DFT results

Calculations on the etch step (*Si)(*SiH)Si(OH)2 + H2O(g) + NH3(g) → (*SiH)Si(OH)3 + *SiH + NH3(g) (H2O breaking the Si-Si back bond, with NH3 as the proton's relay; once the site has reacted with 1 H2O) on Si(110) with a monolayer of H (one on each outermost Si atom) (cell area 1.25 nm²) with r2SCAN+rVV10 yield an outward surface dipole change per cell from before to after the step, with any gas-phase product removed of -0.10 e Å. With r2SCAN+rVV10, we obtain for the etch step (*Ge)(*Si)(*SiH)GeF + HF(g) + H2O(g) → (*Ge)(*Si)GeF2 + *SiH2 + H2O(g) (HF breaking the Ge-Si dimer bond, with H2O as the proton's relay) on Si0.5Ge0.5(100)-(2×1), with one H on each dimer atom (at the Ge that starts bonded to F at 1.77, Si at 2.40, Si at 2.46 and Ge at 2.44 Å, whose 2.46 Å bond breaks, 1.22 nm² cell) (remark: one random arrangement of the alloy) a μ_⊥(TS) − μ_⊥(initial surface) per cell, positive toward the vacuum of 0.38 e Å, a Hirshfeld atomic charge q(Ge) of the reacting atom at the TS of 0.27 e, a Hirshfeld atomic charge q(Si) of the reacting atom at the TS of -0.06 e, a Hirshfeld atomic charge q(F) of the reacting atom at the TS of -0.17 e, a Hirshfeld atomic charge q(O) of the reacting atom at the TS of -0.11 e and an outward surface dipole change per cell from before to after the step, with any gas-phase product removed of -0.04 e Å.